First-principles data

Compound; Symmetry; System; Method; Remark; Result
TiC; Fm-3m; (110) surface, 15.3 Å slab, with a stepped cut in a cell of 4.33 × 6.12 Å, for the outermost C atom; DFT (r2SCAN); -; "q_Bader -1.66 e; d_min(C-Ti) 2.048 angstrom"
ZnS; F-43m; (111) surface, 18.7 Å slab, with a stepped cut in a cell of 7.63 × 7.63 Å at 60°, on one of the slab's two faces, for the Zn atom 2.44 Å below the outermost atom; DFT (r2SCAN); may depend on the slab's thickness; "q_Bader 0.92 e; d_min(Zn-S) 2.34 angstrom"
titanium nitride (TiN); Fm-3m; (1 1 1) face, 17.1 Å thick slab, stepped cut, 5.98 × 5.98 Å surface cell, γ = 60°, Ti atom 1.09 Å below the topmost atom on one of the two faces; DFT (r2SCAN); r2SCAN probably overstates the clean faces' magnetism; "q_Bader 1.65 e; d_min(Ti-N) 1.938 angstrom"
intermetallic RuAl(1 1 1) surface; Pm-3m; 15.5 Å slab model cleaved along a stepped path, 4.22 Å by 7.30 Å cell, Al atom 0.60 Å deeper than the atom nearest the vacuum; DFT (r2SCAN); r2SCAN probably overstates the clean faces' magnetism; "q_Bader 1.50 e; d_min(Al-Ru) 2.488 angstrom; local magnetic moment 0.02 μB"